Calculations on Cd on the Mg site (Cd_Mg) (12-fold site) in monoclinic Mg₈YAg₄ (C2/m, no. 12) (1-in-16 replacement) with r2SCAN yield a DOS near EF (about ±0.4 eV) of 0.456 states/eV per atom. Calculations on a (110) film of NbCu₂ (~10 Å thick ({100} of the parent cubic lattice)) with vdW-DF-cx yield a calculated electronic band gap of 0.0 eV. Calculations on Lu on the Hf site (Lu_Hf) in monoclinic NaBiHf₂O₆ (C2/m, no. 12) (1-in-6 replacement) with PBEsol yield a ΔE_sub of 1.9 eV. With PBEsol, we obtain for F on the O site (F_O) in rock-salt cadmium monoxide (1-in-16 replacement) a ΔE_sub of -1.2 eV. With PET-OMat-S (machine-learned potential), we obtain for La on the Sr site (La_Sr) in cubic Sr₂RuAlO₆ (Fm3̄m, no. 225) (1-in-8 replacement) (remark: not the ground state) a ΔE_sub of -2.2 eV. Calculations on monoclinic ordered Hf₀.₇₅Zr₀.₂₅Se₃ (Cm, no. 8) with LDA (remark: doubtful: it includes the strain energy of another functional's geometry) yield a HfSe₃–ZrSe₃ mixing energy (P21/m endmembers as reference) of 0.294 meV atom⁻¹. With r2SCAN, we obtain for Ba3Mg4Zn2Sb6 (P31m) a cell volume per atom of 31 Å3/atom. Calculations on a (101̄0)-oriented trigonal Pb₂CdSTe₂ surface (P3̄m1, no. 164) (11.3 Å thick) with MS1 yield an E_vac − E_VBM of 4.6 eV. Calculations on a neutral O interstitial in Ca2PdCuP2 (P-6m2) (24-atom cell) with r2SCAN yield a largest displacement magnitude among host-lattice atoms of 0.146 angstrom. Calculations on a neutral Sb vacancy (V_Sb) in a sheet of MgSb₂F₈ (33-site supercell) with r²SCAN+D3(BJ)-ATM yield an electron affinity χ of 7.6 eV. With MACE-MPA-0 (machine-learned potential), we obtain for tetragonal FeRh₄ZnIn₂ (P4/mmm, no. 123) an elastic stiffness coefficient c44 of 88.09 GPa and a Poisson's ratio from the Hill-averaged bulk and shear moduli of 0.344. With PBEsol, we obtain for monoclinic Hf₂TaNb₃W₂Si₄ (Pm, no. 6) a DOS near EF (about ±0.4 eV) of 0.647 states/eV per atom, a Voigt–Reuss–Hill shear modulus of 109.1 GPa, a modulus of elasticity (Hill average) of 278.7 GPa, a maximum phonon frequency at Γ (simulation cell) of 424.6 cm⁻¹, a HfTa₂WSi₂–HfNb₂WSi₂ mixing energy (Fmm2 endmembers as reference) of -0.700 meV atom⁻¹ and a Poisson's ratio from the Hill-averaged bulk and shear moduli of 0.278. Calculations on a (100) film of Ba₂In₃Bi₂ (~12 Å thick, indexed on the ordered crystal's axes, outermost Bi replaced by Sb) with PBEsol yield a DOS near EF (about ±0.2 eV) of 0.493 states/eV per atom. Calculations on orthorhombic AgNbSe₃ (Cmcm, no. 63) with PBEsol yield a Debye temperature from elastic constants of 257.1 K. Calculations on hexagonal TaSn₂ (P6₂22, no. 180) with PBEsol yield a ΔEf of 0.0 eV atom⁻¹. Calculations on a (112̄0)-oriented trigonal RbGeO₆I surface (P312, no. 149) (5.1 Å thick) with PBEsol yield an E_vac − E_VBM of 6.0 eV.